DFT results

scheelite-type SrMoO4 (space group I41/a)
functional: hybrid DFT (HSE06)
computed least direct gap: 5.23 eV

Mo2Ca3O7 (space group No. 36)
functional: DFT (r2SCAN)
magnetic moment: 0.0 μB per atom

Y2Mo3Si4 (space group P21/c)
functional: DFT (r2SCAN)
formation energy: -0.7 eV per atom

InMn2Ti3 (space group No. 123)
functional: r2SCAN, for the best-conducting or the mean polarisation
remark: above a zero of ε1 at 0.42 eV that is too damped to count
energy of the lowest plasmon for the best-conducting or the mean polarisation: 14.69 eV